PBEsol run on tetragonal Ti3Au (space group P4/mmm, tetragonal), +1% biaxial strain in the (001) plane finished: lowest optical phonon at the zone centre (negative if imaginary) = 105.0 cm⁻¹
r²SCAN run on LuInSe2 (space group Cm) finished: lowest optical phonon at the zone centre (negative if imaginary) = 37.76 cm⁻¹